First-principles data

Within PET-OMat-S (machine-learned potential), wurtzite ZnSe [P63mc] (-1% biaxial strain in the (11-20) plane) is found to have an energy difference ΔE with respect to the unstrained lattice of 1.570 meV per atom and a mean in-plane stress σ∥ (positive = tensile) of -1.048 GPa.
Mg2AuAg [P4/mmm] was studied in optB88-vdW, where its density of states within about 0.2 eV of the Fermi energy equals 0.276 states/eV per atom and its average Fermi velocity equals 12.24 10⁵ m/s.
Within BEEF-vdW, BaZn2AgGe [I4mm] is found to have a calculated electronic band gap of 0.0 eV.
Within MACE-MPA-0 (machine-learned potential), Au2CdGeSe2Te2 [Fmm2] (remark: without LO-TO splitting) is found to have an ω_max(Γ) of 187 cm-1.